Simulation summary

compound; space group; case; theory; net spin moment [μ_B/atom]
SbNiF6; R-3; at 4.5 GPa; SCAN; 0.14